| Crystal | Space group | Method | Nearest neighbours (P–O) [Å] | Nearest neighbours (Li–O) [Å] | Nearest neighbours (Mn–O) [Å] |
|---|---|---|---|---|---|
| Li<sub>2</sub>Mn<sub>5</sub>O<sub>16</sub>P<sub>4</sub> | P-1, No. 2 | r²SCAN+U | 1.51 | 1.98 | 1.98 |